DFT results

## Mg3MoPd12 (P4/mmm)
r²SCAN results
interband ε2 (3 eV): 15
interband ε2 (5 eV): 5.3